A nearest-neighbor C_N–C_N pair in beta-silicon nitride [P6₃/m, no. 176] (charge -1, spin 1/2, on the N site with 3 Si at a mean 1.73 Å and the N site with 3 Si at a mean 1.73 Å, about C3h symmetry, nucleus: N with 3 Si at 1.70 to 1.74 Å, 2.89 Å from the atom with the most spin, mean of 3 alike) was studied in DD-PBE0 on HSE06 geometries (remark: this charge is never the stable one), where its isotropic ¹⁴N hyperfine coupling a equals -2.43 MHz, its axial ¹⁴N hyperfine coupling b (A∥ = a + 2b) equals 0.35 MHz, its quadrupole coupling eQVzz/h of ¹⁴N equals -2.19 MHz and its net spin on the atom (in its Voronoi cell) equals 0.002 electrons.
Within r²SCAN on HSE06 geometries, V_N in wurtzite aluminum nitride [P6₃mc, no. 186] (charge +2, spin 1/2, about C3v symmetry, nucleus: N with 4 Al at 1.83 to 1.92 Å, 1.83 Å from the atom with the most spin, mean of 6 alike) (remark: in a test radical the isotropic part was over 25% off the all-electron value) is found to have an isotropic ¹⁴N hyperfine coupling a of 4.01 MHz and an axial ¹⁴N hyperfine coupling b (A∥ = a + 2b) of 1.12 MHz.
A nearest-neighbor Si_Ga–V_Ga pair in alpha-gallium nitride (charge -1, spin 1/2, about C1 symmetry, nucleus: N with 4 Ga at 1.95 to 1.96 Å, 2.97 Å from the atom with the most spin) was studied in r²SCAN on HSE06 geometries (remark: in a test radical the isotropic part was over 25% off the all-electron value), where its isotropic ¹⁴N hyperfine coupling a equals 5.52 MHz and its axial ¹⁴N hyperfine coupling b (A∥ = a + 2b) equals 2.19 MHz.
Within DD-PBE0 on HSE06 geometries, Al on Si's site next to interstitial H in Si2N2O [Cmc21] (charge -1, spin 1/2, about C1 symmetry, nucleus: N with 2 Si at 1.68 Å and 1 Al at 1.84 Å, 2.46 Å from the atom with the most spin) (remark: this charge is never the stable one) is found to have an isotropic ¹⁴N hyperfine coupling a of 9.05 MHz, an axial ¹⁴N hyperfine coupling b (A∥ = a + 2b) of 2.67 MHz and a net spin on the atom (in its Voronoi cell) of 0.044 electrons.